First-principles data

formula & space group & case & theory & result & measured \\
\hline
Rb2Mg17Te18 & Cmm2 & - & r²SCAN+rVV10 & density 3.79 g/cm³; energy relative to competing phases 59 meV atom⁻¹; cohesion energy 3.10 eV per atom & - \\
Nd4PoTe5 & Pmc21 & - & r²SCAN+rVV10 & density 7.19 g/cm³; energy relative to competing phases 4 meV atom⁻¹ & - \\
Hf$_{8}$ZnCd$_{3}$Ca$_{4}$O$_{24}$ & Pm & - & r2SCAN & density 7.87 g/cm³; energy relative to competing phases 16 meV atom⁻¹; cohesion energy 6.52 eV per atom & - \\
Zr$_{4}$PdTe$_{8}$ & P$\bar{3}$m1 & - & r2SCAN & density 6.58 g/cm³; energy relative to competing phases 32 meV atom⁻¹; cohesion energy 4.45 eV per atom; DOS(E$_{F}$) 0.23 per eV per atom & - \\
Nb$_{2}$PSe$_{2}$ & P6$_{3}$/mmc & - & r2SCAN & density 6.27 g/cm³; energy relative to competing phases 21 meV atom⁻¹; cohesion energy 5.29 eV per atom; DOS(E$_{F}$) 0.63 per eV per atom & - \\
Zn$_{6}$LiIO$_{4}$F$_{12}$ & Pmmm & - & r²SCAN+rVV10 & density 5.00 g/cm³; energy relative to competing phases 72 meV atom⁻¹; cohesion energy 3.60 eV per atom & - \\
Hf$_{2}$BN & R3m & - & r2SCAN & density 12.74 g/cm³; energy relative to competing phases 56 meV atom⁻¹; cohesion energy 7.28 eV per atom; DOS(E$_{F}$) 0.41 per eV per atom & - \\
NdCu3Ni4O12 & R-3 & - & r2SCAN & density 6.68 g/cm³; energy relative to competing phases 93 meV atom⁻¹; DOS(E$_{F}$) 0.15 per eV per atom & - \\
V$_{12}$IrTm$_{5}$K$_{12}$Rb$_{6}$O$_{48}$ & P$\bar{3}$1m & - & r2SCAN & density 4.19 g/cm³; energy relative to competing phases 7 meV atom⁻¹ & - \\
chalcopyrite AGSe & I$\bar{4}$2d & - & r²SCAN+rVV10 & density 5.69 g/cm³; energy relative to competing phases -28 meV atom⁻¹; cohesion energy 3.42 eV per atom & density = 5.84 g/cm³ (chalcopyrite, X-ray), cohesive energy = 3.651 eV per atom (mass spectrometry) \\
Hg$_{2}$AgBS$_{4}$ & Pmn2$_{1}$ & - & r²SCAN+rVV10 & density 6.57 g/cm³; energy relative to competing phases 22 meV atom⁻¹; cohesion energy 3.19 eV per atom & - \\
AlReW$_{4}$Si$_{4}$ & P4/nmm & - & r2SCAN & density 12.56 g/cm³; energy relative to competing phases 40 meV atom⁻¹; cohesion energy 6.43 eV per atom; DOS(E$_{F}$) 0.26 per eV per atom & - \\
VGaI$_{2}$Br & Pnma & - & r²SCAN+rVV10 & density 4.96 g/cm³; energy relative to competing phases 60 meV atom⁻¹; cohesion energy 3.18 eV per atom & - \\
Ta$_{3}$SnO$_{6}$ & P6$_{3}$ & - & r2SCAN & density 8.95 g/cm³; energy relative to competing phases 282 meV atom⁻¹; cohesion energy 6.74 eV per atom; DOS(E$_{F}$) 0.17 per eV per atom & - \\
Ga$_{3}$Rh$_{2}$As$_{4}$ & P$\bar{4}$m2 & spin-paired calculation & r²SCAN+rVV10 & density 6.43 g/cm³; cohesion energy 3.94 eV per atom; DOS(E$_{F}$) 0.573 per eV per atom & - \\
ZnAl2SnAs4 & I-4 & - & r²SCAN+rVV10 & density 4.69 g/cm³; energy relative to competing phases 4 meV atom⁻¹; cohesion energy 3.53 eV per atom & - \\
TlBiTe2 & R-3m & - & r²SCAN+rVV10 & density 7.97 g/cm³; energy relative to competing phases -37 meV atom⁻¹; cohesion energy 2.80 eV per atom & density = 8.06 g/cm³ \\
Ir4Ga8B & I41/acd & - & r2SCAN & density 11.57 g/cm³; energy relative to competing phases -39 meV atom⁻¹; cohesion energy 4.92 eV per atom; DOS(E$_{F}$) 0.29 per eV per atom & - \\
Ti$_{2}$BN & R$\bar{3}$m & - & r2SCAN & density 4.90 g/cm³; energy relative to competing phases 32 meV atom⁻¹; cohesion energy 6.52 eV per atom; DOS(E$_{F}$) 0.25 per eV per atom & - \\
RhMn$_{11}$Se$_{12}$ & C2/m & - & r2SCAN & density 5.87 g/cm³; energy relative to competing phases 44 meV atom⁻¹ & - \\
VO2F & P212121 & - & r²SCAN+rVV10 & density 3.59 g/cm³; energy relative to competing phases 59 meV atom⁻¹; cohesion energy 5.49 eV per atom & - \\
NbY$_{3}$O$_{7}$ & Imma & - & r2SCAN & density 5.31 g/cm³; energy relative to competing phases 61 meV atom⁻¹; cohesion energy 7.11 eV per atom & - \\
Rb9Sc8O16 & P-6m2 & - & r²SCAN+rVV10 & density 4.55 g/cm³; energy relative to competing phases 38 meV atom⁻¹; cohesion energy 5.51 eV per atom; DOS(E$_{F}$) 0.07 per eV per atom & - \\
TiFe$_{2}$Si & Cm & - & r2SCAN & density 6.19 g/cm³; energy relative to competing phases 99 meV atom⁻¹; cohesion energy 5.10 eV per atom; DOS(E$_{F}$) 0.38 per eV per atom & - \\